Formula; System; Method; Remark; Initial-state Bader charge of Cu (no core hole) [e]; Bader charge of Cu with the core hole (hole charge included) [e]; Initial-state ΔBE(Cu 2p3/2) range across like atoms (max − min) [eV]
clean Cu(111) surface; "surface Cu atom (bonded to 9 Cu, and to C and Ru of the adsorbate; 0.1 Å above the adsorbate-free surface's top heavy atom; one of 2 alike) beside reacted tricarbonyl(1,3-cyclohexadiene)ruthenium (split into C8H8O2Ru (on Cu) and CO (on Cu)), 1.14 nm⁻² coverage"; r²SCAN on r²SCAN+rVV10 geometries; other products may be lower; 0.07; 0.58; 0.07